## Y2Ni8SiGe (Immm), +2% biaxial strain in the (001) plane
GGA-PBEsol results
DOS within ~0.4 eV of E_F: 0.654 states/eV per atom
strain energy E_s: 9.533 meV per atom
mean in-plane normal stress in the tension-positive convention: 5.514 GPa

## U4ReOsAl6 (P-3m1), +4.5% uniaxial strain along [0001]
DFT-LDA results
DOS within ~0.4 eV of E_F: 1.675 states/eV per atom
spin polarisation of the electronic states near the Fermi level: 26.66 %
largest local spin magnetic moment μ_spin: 1.482 μB
strain energy E_s: 19.21 meV per atom
uniaxial tensile stress (negative in compression): 8.172 GPa

## Mn₃Al₅ (Cmmm)
BEEF-vdW results
DOS within ~0.4 eV of E_F: 0.524 states/eV per atom
largest local spin magnetic moment μ_spin: 2.478 μB

## TaRu₂Al₂Ge (I4/mmm)
WC results
DOS within ~0.4 eV of E_F: 0.437 states/eV per atom

## Hf₃Co₂Pd₂Si₅ (Pmm2)
BEEF-vdW results
DOS within ~0.4 eV of E_F: 0.443 states/eV per atom

## Fe₂Ir₃ (C2/m), all spins aligned parallel
DFT-LDA results
DOS within ~0.4 eV of E_F: 1.283 states/eV per atom
spin polarisation of the electronic states near the Fermi level: 4.05 %
largest local spin magnetic moment μ_spin: 1.860 μB

## pyrite-type PdF₂
vdW-DF-cx results
DOS within ~0.4 eV of E_F: 0.730 states/eV per atom

## Ta₂CrGe₃C₆ (P3m1)
DFT-LDA results
DOS within ~0.4 eV of E_F: 0.393 states/eV per atom
spin polarisation of the electronic states near the Fermi level: 19.70 %
largest local spin magnetic moment μ_spin: 1.745 μB